C₂H₄ adsorbed on the (0001) face of β-Si₃N₄ carrying 6.0 × 10¹⁴ cm⁻² OH and 6.0 × 10¹⁴ cm⁻² NH, coverage 0.67 × 10¹⁴ cm⁻², molecular state / r2SCAN+rVV10 (remark: the surface is metastable, as it has a lower form) / net QTAIM charge of the adsorbate: 0.02 e / adsorption-induced vacuum level shift: -0.10 eV
baddeleyite-type hafnium oxide, Mn incorporated on the Hf sublattice, charge +2, spin 5/2, about C1 symmetry, nucleus: Hf with 7 O at 2.02 to 2.29 Å, 3.89 Å from the atom with the most spin / DD-PBE0 on HSE06 geometries / ∫(ρ↑ − ρ↓) dV over the atom's Voronoi cell: -0.019 electrons